DFT results

According to r2SCAN, a (10-10)-oriented surface of Ti6VO12 (R-3, #148) has a surface energy per unit area of 1.1 J/m^2.